| Compound | Space group | Case | Functional | a-axis lattice thermal conductivity [W m-1 K-1] | Lattice thermal conductivity along [010] [W m-1 K-1] | κ_lat (c axis) [W m-1 K-1] |
|---|---|---|---|---|---|---|
| Ba2LaAg5S6 | C2/m | at 300 K | r2SCAN | 0.56 | 0.76 | 0.57 |